## O vacancy at the 180° domain wall on (100) in polar orthorhombic (Pca2₁) HfO2, with the tetragonal pattern kept and the polar layers in register, charge 0, defect at (0.25, 0.75, 0.25) of the non-polar parent's cell, 3-fold O site, one defect per 51 Å² of wall
PBEsol on r2SCAN+rVV10 geometries results
remark: not checked against measurements; the fixed cell favours places midway through a step
domain-wall binding energy of the defect (positive = bound): 0.084 eV